DFT results

Formula	Case	Functional	Remark	Result
CHCCHC(a) → 2 CHC(a) over Ru(0001)	-	optB88-vdW//rev-vdW-DF2	the same calculation in rev-vdW-DF2 missed its lab check	E_TS − E_IS, with the adsorbed reactant as initial state 1.31 eV
CH3C(CH2)(CH3)N(ads) → CH3C(CH3)N(ads) + CH2(ads) on Mo(321)	-	r2SCAN+rVV10//rev-vdW-DF2	the same calculation in rev-vdW-DF2 missed its lab check	E_TS − E_IS, with the adsorbed reactant as initial state 0.80 eV
reaction SiC* → C* + Si* on Si-terminated NbSi2(10-12)	-	r2SCAN+rVV10//rev-vdW-DF2	the same calculation in rev-vdW-DF2 missed its lab check	E_TS − E_IS, with the adsorbed reactant as initial state 1.58 eV
decomposition of adsorbed SiH2Cl to adsorbed SiH2 and adsorbed Cl on the silicon-terminated (10-11) face of hexagonal MoSi2	-	r2SCAN+rVV10//rev-vdW-DF2	the same calculation in rev-vdW-DF2 missed its lab check; a pose with a barely broken bond is lower; the path may rise further; only an estimate, as no saddle converged	E_TS − E_IS, with the adsorbed reactant as initial state 0.01 eV
reaction CH3C(CH2)CH2* → tmm* + H* on Si-terminated tetragonal WSi2(112)	tmm: trimethylenemethane	r2SCAN+rVV10//rev-vdW-DF2	the same calculation in rev-vdW-DF2 missed its lab check	E_TS − E_IS, with the adsorbed reactant as initial state 1.07 eV
reaction tmeda* → CH3N(CH3)CH2CHN(CH3)CH3* + H* on Si-terminated NiSi2(111)	tmeda: tetramethylethylenediamine	RPBE//rev-vdW-DF2	the barrier may be too low, as DFT didn't follow the whole path; the reactant is unbound in this method, so this means little	E_TS − E_IS, with the adsorbed reactant as initial state 1.26 eV
the reaction SiH3N(CH3)2* → SiH2N(CH3)2* + H* on W(110)	-	r2SCAN+rVV10//rev-vdW-DF2	the same calculation in rev-vdW-DF2 missed its lab check; it probably has a faster way to split	E_TS − E_IS, with the adsorbed reactant as initial state 0.08 eV; apparent activation energy relative to the gas-phase reactant -3.69 eV
the reaction CCCC* → CCC* + C* on Si-terminated MnP-type RhSi(011) (axes b < a < c)	-	optB88-vdW//rev-vdW-DF2	the same calculation in rev-vdW-DF2 missed its lab check	E_TS − E_IS, with the adsorbed reactant as initial state 2.21 eV
elementary step MoO(NH)Cl* → MoOCl* + NH* on the Mo/N termination of β-Mo2N(001)	-	optB88-vdW//rev-vdW-DF2	the same calculation in rev-vdW-DF2 missed its lab check	E_TS − E_IS, with the adsorbed reactant as initial state 0.82 eV
elementary step IrH(PF3)* → Ir(PF3)* + H* at the Al/Ir-terminated (110) surface of IrAl	-	r2SCAN+rVV10//rev-vdW-DF2	the same calculation in rev-vdW-DF2 missed its lab check	E_TS − E_IS, with the adsorbed reactant as initial state 0.43 eV
decomposition of surface-bound SiHCl2 to surface-bound SiHCl and chlorine adatom on Rh(211)	-	RPBE//rev-vdW-DF2	-	E_TS − E_IS, with the adsorbed reactant as initial state 0.01 eV
reaction TiCp(NH)Cl3* → TiCp(NH)Cl2* + Cl* on N/Ti-terminated TiN(100)	-	optB88-vdW//rev-vdW-DF2	the same calculation in rev-vdW-DF2 missed its lab check	E_TS − E_IS, with the adsorbed reactant as initial state 0.50 eV
elementary step CHNH2* → CHNH* + H* on the Si-terminated (011) surface of IrSi (axes b < a < c)	-	RPBE//rev-vdW-DF2	-	E_TS − E_IS, with the adsorbed reactant as initial state 0.88 eV
reaction Ta(Cp)* → Ta(cyclo[CCHCHCHCH])* + H* on Si-terminated TaSi2(10-12)	-	RPBE//rev-vdW-DF2	-	E_TS − E_IS, with the adsorbed reactant as initial state 1.92 eV
reaction iPr-dad* → CH3CH(CH3)NCHCHNC(CH3)CH3* + H* on Ni/Si-terminated NiSi(111)	iPr-dad: 1,4-diisopropyl-1,4-diazabutadiene	RPBE//rev-vdW-DF2	the surface itself rearranges	E_TS − E_IS, with the adsorbed reactant as initial state 1.33 eV
reaction H2* → 2 H* on Si-terminated C54-TiSi2(111)	-	rev-vdW-DF2	this method missed its lab check; DFT didn't follow the whole path	E_TS − E_IS, with the adsorbed reactant as initial state 0.22 eV; apparent activation energy relative to the gas-phase reactant 0.17 eV
CH2C(O)CHCO(ads) → CH2C(CH)O(ads) + CO(ads) on Ni(111)	-	r2SCAN+rVV10//rev-vdW-DF2	the same calculation in rev-vdW-DF2 missed its lab check	E_TS − E_IS, with the adsorbed reactant as initial state 0.84 eV
the reaction CH3NCH* → CH3N* + CH* on Al-terminated RuAl(100)	-	RPBE//rev-vdW-DF2	-	E_TS − E_IS, with the adsorbed reactant as initial state 1.69 eV
reaction Hhfac* → hfac* + H* on Al-terminated θ-CuAl2(001)	Hhfac: hexafluoroacetylacetone (enol), hfac: hexafluoroacetylacetonate	rev-vdW-DF2	this method missed its lab check	E_TS − E_IS, with the adsorbed reactant as initial state 0.75 eV; apparent activation energy relative to the gas-phase reactant -2.25 eV
decomposition step of surface-bound cyclic C(CH3)CH2CH2CH2CH to cyclic C(CH3)CH2CH2CHCH plus adsorbed H on Al/Sc-terminated Al3Sc(111)	-	r2SCAN+rVV10//rev-vdW-DF2	the same calculation in rev-vdW-DF2 missed its lab check	E_TS − E_IS, with the adsorbed reactant as initial state 0.69 eV; apparent activation energy relative to the gas-phase reactant 0.02 eV
decomposition of surface-bound CH2NCH to surface-bound CHNCH and hydrogen adatom on Ir(111)	-	optB88-vdW//rev-vdW-DF2	the same calculation in rev-vdW-DF2 missed its lab check	E_TS − E_IS, with the adsorbed reactant as initial state 0.86 eV